Simulation summary

Compound & Symmetry & Functional & Remark & Result \\
\hline
Ni2NbO5 & Cc & r2SCAN+U & - & largest atomic moment 1.58 μB; magnetisation 0.00 T; lead of parallel spins over the best other order -4 meV per magnetic atom \\
BaO$_5$RuSn & R-3m & r2SCAN meta-GGA & the magnetic order is undecided & largest atomic moment 1.14 μB \\
AgO$_5$PRu & C2/m & r2SCAN+rVV10 & - & largest atomic moment 0.44 μB; magnetisation 0.00 T; lead of parallel spins over the best other order -29 meV per magnetic atom \\
CuFe5N4 & Cmc21 & r2SCAN meta-GGA & - & largest atomic moment 3.12 μB; magnetisation 0.00 T; size of the spin polarisation at Fermi level 0.00 % \\
CoFeNi$_3$O$_8$Ru & R3m & r2SCAN+U & - & largest atomic moment 3.73 μB; magnetisation 0.00 T; lead of parallel spins over the best other order -148.6 meV per magnetic atom \\
GeMgNi$_2$O$_5$ & Imma & r2SCAN+U & - & largest atomic moment 1.68 μB; magnetisation 0.13 T; lead of parallel spins over the best other order -52 meV per magnetic atom \\
Sr2FeAuS4 & Cmcm & r2SCAN meta-GGA & - & largest atomic moment 3.65 μB; magnetisation 0.00 T; lead of parallel spins over the best other order -37 meV per magnetic atom \\
In$_2$MoO$_5$ & Cc & r2SCAN+U & the magnetic order is undecided & largest atomic moment 1.19 μB; magnetisation 0.23 T; lead of parallel spins over the best other order 0.0 meV per magnetic atom \\
NScZr & R-3m & r2SCAN meta-GGA & the magnetic order is undecided & largest atomic moment 0.09 μB; magnetisation 0.02 T; size of the spin polarisation at Fermi level 22 % \\
La$_3$O$_{14}$PbW$_4$ & C2/m & r2SCAN+U & - & largest atomic moment 0.98 μB; magnetisation 0.27 T; lead of parallel spins over the best other order 10.7 meV per magnetic atom \\
CuB2O4 & I-42d & r2SCAN+U+rVV10 & the magnetic order is undecided & largest atomic moment 0.73 μB; magnetisation 0.13 T; lead of parallel spins over the best other order -3 meV per magnetic atom \\
CrMoO3 & R3c & r2SCAN+U & - & largest atomic moment 2.36 μB; magnetisation 0.00 T; lead of parallel spins over the best other order -87 meV per magnetic atom \\